| compound | symmetry | system | theory | mean transverse normal strain [%] |
|---|---|---|---|---|
| Ti$_2$TaSiC$_4$ | P3m1 | -1.6% uniaxial strain along [0001] | r2SCAN meta-GGA | 0.502 |